{"compound": "SrCd3Ga2", "space_group": "#191", "method": "PET-OMat-S (machine-learned potential)", "remark": "doubtful: it relaxed to a cell whose proportions differ from the given one's by over 8%; without LO-TO splitting", "maximum zone-center phonon frequency (no LO-TO splitting) [cm^-1]": 167}
{"compound": "CdSiS", "space_group": "P3m1", "method": "r2SCAN+rVV10", "C11 [GPa]": 103.5, "C12 [GPa]": 10.41, "C13 [GPa]": 6.55, "C33 [GPa]": 35.42, "C44 [GPa]": -2.82}
{"compound": "thallous oxide", "space_group": "#166", "system": "+1.5% uniaxial strain along [11-20]", "method": "r2SCAN+D3(BJ)", "strain energy per atom [meV atom⁻¹]": 0.579, "σ (uniaxial, tension positive) [GPa]": 0.602}
{"compound": "GdNbSe4", "space_group": "C2/c", "method": "GGA-PBEsol", "average Se-site bond length (first coordination sphere) [Å]": 2.537}